DFT results

With HSE06, we obtain for Ca4Zn [I4/mmm] a mean atomic volume of 36 Å^3/atom.
With PBEsol, we obtain for lutetium titanate [C2/m] (-3% uniaxial strain along [001]) a strain energy per atom of 4.834 meV/atom and a σ (uniaxial, tension positive) of -3.584 GPa.
With HSE06, we obtain for LiAg2NbSe3S [Cm] an average distance d_avg from Se to the 4 nearest atoms of 2.588 Å and an average distance d_avg from S to the 4 nearest atoms of 2.466 Å.
Calculations on Pd5Pb7 [I4mm] with r2SCAN+rVV10 yield a formation energy from the elements of -0.2 eV/atom.
With HSE06+BSE, we obtain for actinium oxide [P-3m1] (at 12 GPa) a 589 nm refractive index with excitonic contributions included of 2.234.
With LDA, we obtain for ordered MgTe0.5Se0.5 [P4/mmm] (remark: doubtful) a direction-averaged optical dielectric constant of 7.971 and a direction-averaged n(0) of 2.823.
Calculations on MnGaGe [P4/nmm] (-0.8% uniaxial strain along [100]) with AM05 yield a mean atomic volume of 14 Å^3/atom.
With LDA+SOC, we obtain for ordered Sc2Hf0.5Ti0.5In3 [I4/mmm] (+2.25% biaxial strain in the (001) plane) a magnetization M of 0.0 μB per atom.
Calculations on In2B2O4SeS [Cm] with r2SCAN yield a crystallographic density Dx of 4.022 g cm⁻³, a mean nearest-neighbor separation of 1.734 Å, an a of 18.13 Å, a unit cell dimension b of 4.521 Å, a cell length c of 4.328 Å and a β angle of the conventional unit cell of 97.23 deg.
Calculations on Al7P4SbAs2 [P1] with r2SCAN+SOC yield a formation energy from the elements of -0.6 eV/atom.
With OFR2, we obtain for BaIn2Ga2 [I4/mmm] (+2.4% biaxial strain in the (110) plane) an electronic DOS in a window of about ±0.2 eV centered on the Fermi energy of 0.257 states/eV per atom, a strain energy per atom of 9.078 meV/atom and a mean biaxial stress (tension positive) of 2.166 GPa.
Calculations on LaTaNbPt2 [I-4m2] with r2SCAN yield a crystallographic density Dx of 12.40 g cm⁻³, a mean nearest-neighbor separation of 2.796 Å, an a of 4.296 Å and a mean bond length between the Pt site and its 5 nearest neighbours of 2.667 Å.
Calculations on Nb2Ru [P-3m1] (at 4 GPa) with r2SCAN yield a wavenumber of the lowest-lying optical phonon at the Brillouin zone centre (negative if imaginary) of 175.2 cm-1.
With HSE06, we obtain for Ca2Mg3La [P4/mmm] (remark: doubtful: it includes the strain energy of another functional's geometry) a formation energy from the elements of -0.1 eV/atom.
Calculations on In4NSbPAs [Cm] (+1.5% uniaxial strain along [010], other dimensions held) with r2SCAN (remark: without LO-TO splitting) yield an ω_max(Γ) of 491 cm-1.
With PBEsol, we obtain for MgAg2PbS4 [P-42m] an electronic DOS in a window of about ±0.2 eV centered on the Fermi energy of 0.232 states/eV per atom, a GH of 13.42 GPa, an E_VRH of 37.37 GPa, an elastic stiffness coefficient c11 of 67.47 GPa, an elastic stiffness coefficient c12 of 52.85 GPa and an elastic stiffness coefficient c13 of 53.26 GPa.
Calculations on half-Heusler HfPtGe (+3.6% uniaxial strain along [001]) with rSCAN yield a strain energy per atom of 9.380 meV/atom and a σ (uniaxial, tension positive) of 4.338 GPa.
With PBEsol, we obtain for Cd3Zn2Te5 [R3m] (remark: without LO-TO splitting) an ω_max(Γ) of 186 cm-1.
Calculations on SrZrPd2 [P4/mmm] (-1.5% biaxial strain in the (001) plane) with HSE06 yield a mean atomic volume of 22 Å^3/atom.
Calculations on Ti2Pt2PbSi [R3m] (on the lattice of Ti2Pt2GeSi) with PBE0 yield a theoretical smallest valence-to-conduction band gap at the same k-point of 2.377 eV.
With vdW-DF-cx, we obtain for Ta2Ru2CN [Pm] an electronic DOS in a window of about ±0.2 eV centered on the Fermi energy of 0.530 states/eV per atom.
Calculations on RuRhPt2 [P4/mmm] with rSCAN yield an electronic DOS in a window of about ±0.2 eV centered on the Fermi energy of 1.539 states/eV per atom and an average vF of 3.543 10⁵ m/s.
With PBEsol, we obtain for Ti3NbCu2 [P4/mmm] (on the lattice of Ti3NbPd2) a magnetization M of 0.2 μB per atom.
Calculations on ordered Cd0.2Mg0.6Zn0.2S0.4Te0.6 [Cm] (-2.4% biaxial strain in the (001) plane) with r2SCAN yield an a of 14.03 Å, a unit cell dimension b of 4.210 Å, a cell length c of 10.64 Å, a crystallographic density Dx of 4.173 g cm⁻³, a mean nearest-neighbor separation of 2.515 Å and a minimum first-shell distance around Te of 2.630 Å.
Calculations on Hf3Sn [Pm-3m] with r2SCAN-L yield a mean atomic volume of 22 Å^3/atom.
With PBEsol, we obtain for AuCuIn4 [P4/mmm] (+1% biaxial strain in the (110) plane) (remark: without LO-TO splitting) an ω_max(Γ) of 165 cm-1.
With PBEsol, we obtain for Zr4AgCu [P4/mmm] an electronic DOS in a window of about ±0.2 eV centered on the Fermi energy of 0.681 states/eV per atom, a GH of 43.54 GPa, an E_VRH of 116.0 GPa, an elastic stiffness coefficient c11 of 176.7 GPa, an elastic stiffness coefficient c12 of 61.92 GPa and an elastic stiffness coefficient c13 of 104.6 GPa.
Calculations on TiMo5 [P-3m1] with PBEsol yield a phonon-limited in-plane resistivity ρab at 300 K of 5.452 μΩ-cm, a phonon-limited resistivity along the c axis at 300 K of 6.226 μΩ-cm, an electron-phonon coupling strength λ of 0.265 and an electronic mean free path at T = 300 K of 15.22 nm.
With r2SCAN, we obtain for SrRuCdH6 [Cm] a mean atomic volume of 11 Å^3/atom.
With r2SCAN+SOC, we obtain for Nb3Mo3RuIr [Pmm2] an electronic DOS in a window of about ±0.2 eV centered on the Fermi energy of 0.932 states/eV per atom.
With r2SCAN, we obtain for ZrTiCo2Cu2In2 [P-4m2] a wavenumber of the lowest-lying optical phonon at the Brillouin zone centre (negative if imaginary) of 66.78 cm-1.
Calculations on K2AlH5 [P4/mmm] with vdW-DF3-opt1 yield a formation energy from the elements of -0.3 eV/atom.